Calculated properties

We ran r2SCAN+rVV10 on the band of the rock of NH2 bonded to Al and Hf (one mode per cell) at the reacting site after the step N-H* + HfCl4 → N-HfCl3* + HCl on AlN(10-10) fully covered with Al–NH2 and N–H groups (one adsorbate per top-layer Al or N) (0.9 nm² cell) (remark: not checked against measurements; noisy force constants; the product may have lower forms; less sure, as it couples to atoms that were held) and found that its out-of-plane IR intensity per cell is 0.2 km/mol.
When gaseous GaMe2(NSi2H6) (name: (disilylamido)dimethylgallium) is calculated with G0W0@ωB97X-D3(BJ)//ωB97X-D3(BJ), the binding energy of occupied level 1 counted down from the HOMO, degenerate levels counted once is 9.7 eV.
We ran PBEsol on the band of the bend of CH bonded to two C and Ru (the 6th highest in wavenumber of 8 such; one mode per cell) at the reacting site after the step Ru(chd)(CO)3 → Ru(chd)(CO)2* + CO (chd = 1,3-cyclohexadiene) on SiO2(101) (α-cristobalite, 4.9 single silanols/nm²) (1.6 nm² cell) (remark: not checked against measurements; the product may have lower forms) and found that its out-of-plane IR intensity per cell is 0.4 km/mol.
We ran PBEsol on HSE06 geometries on the oxygen–scandium complex (O_i–Sc_Si) in 4H-SiC (P63mc) (4H polytype, charge +1, spin 1, on the quasi-cubic site of Si, about C1 symmetry, nucleus: C with 3 Si at 1.85 to 1.88 Å and 1 Sc at 2.13 Å, 3.68 Å from the atom with the most spin) (remark: the ground state is unsure) and found that its ¹³C Fermi contact term a is 14.5 MHz, its axial component b of the carbon-13 hyperfine tensor (A∥ = a + 2b) is 15.9 MHz and its integrated spin magnetization in the atom's Voronoi volume is 0.332 electrons.
We ran r2SCAN on an O atom (bonded to 2 In and 1 Ga; 1.60 Å from the defect) at interstitial H (charge +1; as a hydroxyl; nearest metals Zn at 2.4 Å, Zn at 2.4 Å, In at 2.6 Å, Ga at 2.7 Å and In at 2.9 Å) in a-In–Ga–Zn–O with cation ratio In:Ga:Zn = 5:1:6 (remark: not checked against measurements; a learned potential made the glass; without the cell's charged background, about 0.2 eV higher per unit of positive charge; with the core hole its sign may differ) and found that its initial-state O 1s binding energy relative to the average for oxygen in the defect-free film is 0.72 eV and its initial-state chemical shift of the O 1s XPS binding energy from the same atom's defect-free value is 0.43 eV.
We ran r2SCAN+rVV10 on the reaction Fe* + Hhfac(g) → Fe(hfac)* + H* (on O) at a top Fe atom (originally bonded to 5 O) on clean α-Fe2O3(01-12) (1.35 nm² cell) (remark: not checked against measurements) and found that its ligand uptake energy (negative = exothermic) is -2.47 eV.
We ran RPBE ΔSCF on r2SCAN+rVV10 geometries on a C atom (bonded to 3 C and Hf) of intact adsorbed Hf(MeCp)2Me(OMe) on bare Ru(0001) (coverage 0.63 per nm²) (remark: not checked against measurements; partly dissociated, with a bond stretched by over 18%; at best metastable, as a reacted form is lower) and found that its core-level C 1s binding-energy shift (relative to C bonded to 3 C and Hf in gaseous Hf(MeCp)2Me(OMe), after adding the adsorbate-free surface's work function) is -0.26 eV.
We ran LDA on polar orthorhombic (Pca21) ZrO2 with S on 6.25% of the anion sites (stress-free, Zr32O60S4 cell, uniform polarization reversal with the polar and spacer layers swapping roles) (remark: the same calculation in r2SCAN+rVV10 missed its lab check; real films switch at far lower fields) and found that its intrinsic coercive field from max. dE/dP along the path, forward switching is 15.1 MV/cm and its theoretical intrinsic coercivity from the steepest slope of the polarization-reversal path, backward is 9.5 MV/cm.
We ran optB88-vdW//rev-vdW-DF2 on the reaction Ni(iPr-dad)2* → Ni(iPr-dad)* + iPr-dad* on Al-terminated Ni2Al3(10-11) (iPr-dad: 1,4-diisopropyl-1,4-diazabutadiene) (remark: the same calculation in rev-vdW-DF2 missed its lab check; the path may rise further; only an estimate, as no saddle converged) and found that its Ea from the adsorbed reactant is 1.10 eV and its TS energy vs. gas-phase reactant is -1.67 eV.
We ran PBEsol on r2SCAN+rVV10 geometries on a shorted W(110)/w-Al0.67Sc0.33N(0001)/Al(111) stack, listed bottom/film/top (8 cation planes thick, ordered alloy with zigzag chains of the rarer cation, bcc W and fcc Al strained to fit the film, abrupt single-domain model, polarized toward the top interface) (remark: the same calculation in HSE06 missed its lab check) and found that its n-type SBH (polarization away from the interface) is 0.68 eV, its Φn (P pointing toward the interface) is 0.85 eV, its hole barrier height for polarization directed away from the interface is 2.12 eV and its hole injection barrier at the electrode to which the polarization points is 1.96 eV.
When Cd on W's site in W (Pm-3n) (the lowest of the inequivalent sites) is calculated with r2SCAN (remark: not checked against measurements), the dissolution energy of Cd, referenced to bulk Cd is 2.41 eV.
We ran r2SCAN ΔSCF on HSE06 geometries on an O atom (bonded to 4 Al at 1.82 to 2.04 Å; 4.3 Å from the defect's centre; 5.4 Å into the amorphous Al2O3 from the interface) at an O vacancy (charge +2; 3.7 Å into the amorphous Al2O3 from the interface) in a stack of amorphous Al2O3/amorphous SiO2 heterostructure (remark: atoms' shifts narrowly missed their lab check; one small model of the interface; includes a wider rearrangement of the stack) and found that its O 1s binding energy shift relative to the average inside the defect-free amorphous Al2O3 is 1.22 eV.